Computed values

Q: What does LDA give for Sc2BN3 [P-3m1]?
A: The DOS within ~0.2 eV of EF is 0.018 states/eV per atom.

Q: What does revTPSS give for Cd5SeTe4 [I4/mmm] (at 3 GPa)?
A: The DOS within ~0.2 eV of EF is 0.382 states/eV per atom.

Task: estimate the r²SCAN result for NiCu2Zn [P4/mmm].
Answer: DOS within ~0.2 eV of EF 0.274 states/eV per atom and mean magnitude of the group velocity on the Fermi surface 6.531 10⁵ m/s

Task: estimate the rSCAN result for SrAl2Si2 [P-3m1, no. 164].
Answer: DOS within ~0.2 eV of EF 0.090 states/eV per atom

Q: What does GGA-PBEsol give for TaWCN [Pmm2, no. 25] (+1% biaxial strain in the (001) plane)?
A: The DOS within ~0.2 eV of EF is 0.077 states/eV per atom, the E(ε) − E(0) is 5.440 meV per atom and the average in-plane stress (σxx + σyy)/2 (tensile > 0) is 8.371 GPa.

Q: What does revTPSS give for Co5AuSn2 [Amm2, no. 38]?
A: The DOS within ~0.2 eV of EF is 0.988 states/eV per atom, the degree of spin polarisation around EF is -49.84 % and the maximum atom-resolved spin moment is 1.643 μ_B.

Q: What does optB88-vdW give for a sheet of FeS (-0.75% uniaxial strain in its plane, at right angles to a shortest lattice vector)?
A: The DOS within ~0.2 eV of EF is 0.543 states/eV per atom, the E(ε) − E(0) is 0.090 meV per atom and the in-plane uniaxial stress (+ tensile, − compressive) is -0.303 N/m.

Q: What does GGA-PBE give for Mn2NiSSe2 [P3m1, no. 156]?
A: The DOS within ~0.2 eV of EF is 0.428 states/eV per atom, the degree of spin polarisation around EF is 30.87 % and the maximum atom-resolved spin moment is 3.841 μ_B.

Task: estimate the AM05 result for body-centered cubic Ta.
Answer: DOS within ~0.2 eV of EF 1.344 states/eV per atom and mean magnitude of the group velocity on the Fermi surface 5.896 10⁵ m/s

Task: estimate the revPBE result for Sn3Ge4C [P3m1, no. 156] (-1.5% biaxial strain in the (10-10) plane).
Answer: DOS within ~0.2 eV of EF 0.118 states/eV per atom

Q: What does r²SCAN give for Fe2PtPd2Ni3 [Pmm2, no. 25]?
A: The DOS within ~0.2 eV of EF is 0.593 states/eV per atom, the degree of spin polarisation around EF is -57.32 % and the maximum atom-resolved spin moment is 3.417 μ_B.

Q: What does GGA-PBE give for VSnS4 [Cmmm, no. 65]?
A: The DOS within ~0.2 eV of EF is 0.366 states/eV per atom, the degree of spin polarisation around EF is 67.61 % and the maximum atom-resolved spin moment is 1.106 μ_B.

Task: estimate the r²SCAN result for AuScHg2 [Fm-3m, no. 225].
Answer: DOS within ~0.2 eV of EF 0.390 states/eV per atom and mean magnitude of the group velocity on the Fermi surface 7.655 10⁵ m/s

Q: What does r²SCAN give for Ag5CdSn2 [Pmm2, no. 25]?
A: The DOS within ~0.2 eV of EF is 0.225 states/eV per atom.

Task: estimate the LDA (VWN) result for tetragonal Bi2Pd.
Answer: DOS within ~0.2 eV of EF 0.398 states/eV per atom and mean magnitude of the group velocity on the Fermi surface 8.920 10⁵ m/s

Q: What does GGA-PBEsol give for ordered PdGe0.5Si0.5 [Pmn21, no. 31] (+1.5% uniaxial strain along [001], other dimensions held)?
A: The DOS within ~0.2 eV of EF is 0.265 states/eV per atom, the E(ε) − E(0) is 2.049 meV per atom and the axial stress under uniaxial loading (tensile positive) is 3.225 GPa.